crystal & theory & remark & n-type SBH [eV] & p-type SBH [eV] \\
\hline
Pt₂Si(112) [I4/mmm] on top of B(112̄0) [R3̄m] & r²SCAN+rVV10 with HSE06 band edges & this method failed a lab check: a barrier's change between two metals on one substrate & 2.25 & -0.19 \\
Ru₂Si(010) [Pnma] on top of GeS(001) [Pnma] & r²SCAN+rVV10 with HSE06 band edges & this method failed a lab check: a barrier's change between two metals on one substrate & 1.17 & 0.52 \\
V₅Si₃(110) [I4/mcm] on top of Mg₂Sn(110) [Fm3̄m] & r²SCAN+rVV10 with HSE06 band edges & this method failed a lab check: a barrier's change between two metals on one substrate & 0.13 & -0.09 \\
Rh₂Si contact on Si(110), with segregated Ba & r²SCAN with HSE06 band edges & this method failed its lab check & 0.59 & 0.53 \\